Simulation summary

At the vdW-DF-C09 level, a Rh-for-Sr substitution ($\mathrm{Rh_{Sr}}$) in tetragonal HfSrO$_{3}$ (space group I4/mcm) (1 in 6) shows a M$_{tot}$ per cell of 3 Bohr magnetons and a largest local magnetic moment (spin contribution) of 2.234 Bohr magnetons.

According to MS0, Rh6Al6Si2Ge (space group R-3) (remark: doubtful: it includes the strain energy of another functional's geometry) has a mixing energy relative to Rh$_{2}$Al$_{2}$Si and Rh$_{2}$Al$_{2}$Ge in the P-3m1 structure of 0.579 meV per atom.

At the HISS level, In4Ga2AlAs7 (space group R3m) shows a calculated largest spacing between adjacent energy levels near the Fermi level of 0.827 eV and a calculated gap between the highest occupied and lowest unoccupied levels of 0.827 eV.

At the hybrid DFT (HSE06) level, a neutral Cu-site vacancy ($\mathrm{V_{Cu}}$) in Al$_{2}$CuPd (space group P4/mmm) (32-atom cell) shows a N(E) within ~0.4 eV of E$_{F}$ of 0.175 states/eV per atom.

At the DFT (r2SCAN) level, the (001) Au$_{2}$Nb surface (space group I4/mmm) (18.1 Å film) shows a N(E) within ~0.2 eV of E$_{F}$ of 0.706 states/eV per atom.

At the hybrid DFT (HSE06) level, the (0001) Pt$_{3}$V surface (space group P6$_{3}$/mmc) (6.7 Å film) shows a N(E) within ~0.2 eV of E$_{F}$ of 0.474 states/eV per atom, a spin polarization near the Fermi level of -17.93 % and a largest local magnetic moment (spin contribution) of 2.038 Bohr magnetons.

At the HSE06+D3(BJ) level, a neutral As vacancy in TeAsI (space group C2/m) (36-atom cell, from the pure elements) (remark: doubtful: it includes the strain energy of another functional's geometry) shows an E$_{form}$ of 1.72 eV.

At the HSE06+D3(BJ) level, Al2Te5 (space group C2/m) shows a calculated largest spacing between adjacent energy levels near the Fermi level of 1.235 eV and a calculated gap between the highest occupied and lowest unoccupied levels of 1.235 eV.

According to hybrid DFT (HSE06), the (010) Ga$_{2}$In$_{2}$BAs$_{5}$ surface (space group Cm) (4.0 Å film) has a surface energy of 0.40 J/m².

At the DFT (PBEsol) level, Ga substituting for C in MnHgC4N4Se4 (space group I-4) (1 in 8) shows a mean nearest-neighbor distance d$_{NN}$ of the dopant site of 1.866 Å and a change in cell volume per atom of -0.411 %.

According to hybrid DFT (HSE06), the (110) Hf$_{3}$Co$_{2}$Si$_{4}$ surface (space group C2/m) (3.6 Å film) has a calculated band gap of 0.00 eV.

According to RS-DDH, chalcopyrite AlAgTe$_{2}$ has a calculated largest spacing between adjacent energy levels near the Fermi level of 2.103 eV and a calculated gap between the highest occupied and lowest unoccupied levels of 2.103 eV. In experiments on AlAgTe2 (I-42d), the band gap is 2.27 eV (chalcopyrite, 300 K).

At the hybrid DFT (HSE06) level, Sr$_{8}$S$_{2}$TeSe$_{5}$ (space group Immm) shows a formation energy of -2.22 eV atom⁻¹.

At the DFT (r2SCAN) level, the (010) TiBa$_{2}$S$_{3}$Se surface (space group Immm) (7.3 Å film) shows an avg. NN distance r$_{NN}$ of 2.645 Å, a slab thickness d between the centres of the outermost atoms of 5.460 Å and a minimum atomic pair distance r$_{min}$ of 2.374 Å.

At the GLLB-SC level, Bi substituting for As in zinc-blende AlAs (space group F-43m) (12.5% Bi) shows a calculated largest spacing between adjacent energy levels near the Fermi level of 1.518 eV and a calculated gap between the highest occupied and lowest unoccupied levels of 1.518 eV. In experiments on undoped AlAs (F-43m), the band gap is 2.16 eV (298 K).

At the r2SCAN+D3(BJ)-ATM level, TaRhCuGa (space group F-43m) shows a calculated gap between the highest occupied and lowest unoccupied levels of 0.086 eV.

At the hybrid DFT (HSE06) level, a Li-for-Fe substitution ($\mathrm{Li_{Fe}}$) in linzhiite (FeSi$_{2}$) (1 in 8) shows a substitutional energy of 0.90 eV.

At the DFT (LDA) level, K2Li4SbAs (space group Pmm2) shows a calculated band gap of 0.84 eV.

According to MEAM (force field), Pd$_{2}$Co (space group Immm) has a mean atomic volume of 13.4 Å^3/atom.

At the DFT (PBEsol) level, WPt6Ni (space group P4/mmm) (remark: doubtful) shows a net magnetic moment μ of 0.11 μB per atom.

According to rev-vdW-DF2, a sheet of TaZr$_{2}$Se$_{5}$Te (space group Cm) (2 layers) has a N(E) within ~0.2 eV of E$_{F}$ of 0.396 states/eV per atom.

At the HSEsol+SOC level, neutral interstitial N ($\mathrm{N_{i}}$) in Al$_{3}$AuRh$_{2}$Zr$_{3}$ (space group P-62m) (27-atom cell) (remark: doubtful: the average over energy may be far from the value at the Fermi level itself, and can even change the other way) shows a N(E) within ~0.4 eV of E$_{F}$ of 0.265 states/eV per atom.

According to PET-OMAD-S (machine-learned potential), an As-for-Mo substitution ($\mathrm{As_{Mo}}$) in Cr3Si-type AlMo$_{3}$ (1 in 24) has a substitutional energy of 1.39 eV.

According to hybrid DFT (HSE06), a neutral O-site vacancy ($\mathrm{V_{O}}$) (next to 3 Al and 1 Li) in Al$_{5}$LiO$_{8}$ (space group P4$_{3}$32) (56-atom cell, from the pure elements) (remark: doubtful: it includes the strain energy of another functional's geometry) has an E$_{form}$ of 6.98 eV.

According to DFT (r2SCAN), Sr2Mg5In3 (space group P-4m2) has a N(E) within ~0.4 eV of E$_{F}$ of 0.444 states/eV per atom.

At the DFT (r2SCAN) level, a Ga-for-Ge substitution ($\mathrm{Ga_{Ge}}$) (site 2 of 2) in Ge$_{2}$Si$_{3}$C$_{3}$ (space group Pm) (1 in 8) shows a N(E) within ~0.4 eV of E$_{F}$ of 0.119 states/eV per atom.

At the DFT (r2SCAN) level, a Hf-for-In substitution ($\mathrm{Hf_{In}}$) (site 1 of 2) in InSb-IV (space group Cmcm) (1 in 12) shows a N(E) within ~0.4 eV of E$_{F}$ of 0.371 states/eV per atom.

At the r2SCAN+D3(BJ) level, neutral interstitial H ($\mathrm{H_{i}}$) in Sb$_{4}$Se$_{3}$ (space group R-3m) (28-atom cell, Se-rich) shows an E$_{form}$ of 0.84 eV.

At the hybrid DFT (HSE06) level, the (0001) GaP surface (space group R-3m) (12.7 Å film) (remark: doubtful: the k-mesh, or the interpolation on it, may be too coarse) shows a calculated band gap of 0.00 eV. As measured, bulk GaP (zincblende, F-43m) has a band gap of 2.25 eV (300 K).

At the vdW-DF2 level, Ga$_{2}$ZnZr (space group P4/mmm) shows a N(E) within ~0.4 eV of E$_{F}$ of 0.291 states/eV per atom.

According to DFT (r2SCAN), the (101) FeCr$_{4}$Nb$_{5}$ surface (space group P4/mmm) (6.0 Å film) has an avg. NN distance r$_{NN}$ of 2.621 Å, a slab thickness d between the centres of the outermost atoms of 5.856 Å and a minimum atomic pair distance r$_{min}$ of 2.525 Å.

According to hybrid DFT (HSE06), a C-for-N substitution ($\mathrm{C_{N}}$) (next to 6 Sc) in AlSc$_{6}$N$_{7}$ (space group R-3) (1 in 14) (remark: doubtful: it includes the strain energy of another functional's geometry) has a substitutional energy of 4.64 eV.